DFT results

r2SCAN-D4//ωB97X-D3(BJ) predicts that the protolytic elimination of HBr from MoO₂BrI + HI to form MoO₂I₂ in the gas phase (remark: the same calculation in ωB97M-V missed its lab check on activation energies) has a ΔH‡(298 K) relative to separated reactants on the singlet surface of 44.5 kJ/mol.
optB88-vdW//rev-vdW-DF2 gives the formation of RhCl* and Cl* from RhCl₂* on the Al/Rh-terminated RhAl(110) slab with CH preadsorbed at a surface density of 7.9 nm⁻² (in-plane cell area 1.01 nm²) (remark: the same calculation in rev-vdW-DF2 missed its lab check on clean surfaces' barriers; the surface itself rearranges; the barrier may be too high, as the path starts above the reactants' lowest state; the saddle has no imaginary mode on a rigid slab; the layer rearranges into a higher form than its reference, and a lower one may exist; the search may have missed a lower arrangement of the layer; the barrier may be too low, as DFT didn't follow the whole path) an activation energy from the adsorbed reactant of 1.41 eV and a transition-state energy relative to the separately adsorbed products of 1.14 eV.